Simulation summary

[r2SCAN on rescaled PBEsol geometries] Co (cobalt) [P63/mmc], cleavage along a (0001) plane doped with Cu at Co sites, Γ_Cu = 4.78 nm⁻² (1 per 4 primitive 2D cells), cell charge q = 0, cleaved between atomic planes spaced by 1.98 Å (remark: the same calculation in PBEsol missed its lab check): change in relaxed work of separation per Cu atom (bulk-to-surface segregation energy, negative if embrittling) = -0.26 eV, relaxed (W_sep − W_sep,pure)/W_sep,pure = -4.5 %
[PBEsol on rescaled r2SCAN geometries] Ag (silver) [Fm-3m], cleavage along a (111) plane doped with Cu at Ag sites, Γ_Cu = 3.42 nm⁻² (1 per 4 primitive 2D cells), cell charge q = 0, cleaved between atomic planes spaced by 2.37 Å (remark: the same calculation in r2SCAN missed its lab check): change in relaxed work of separation per Cu atom (bulk-to-surface segregation energy, negative if embrittling) = 0.15 eV, relaxed (W_sep − W_sep,pure)/W_sep,pure = 4.1 %
[HSE06 on r2SCAN geometries] Si (silicon) [Fd-3m], cleavage fracture along a (111) sheet of Cu_i defects, Γ_Cu = 1.95 nm⁻² (1 per 4 primitive 2D cells), cell charge q = 0, cleaved between atomic planes spaced by 2.36 Å (remark: not checked against measurements; may depend on the slab's thickness; less certain, as the guest may lift the face's reconstruction): change in relaxed work of separation per Cu atom (bulk-to-surface segregation energy, negative if embrittling) = -1.24 eV, relaxed (W_sep − W_sep,pure)/W_sep,pure = -12.6 %, relaxed cleavage energy (sum over both faces) = 2.67 J m-2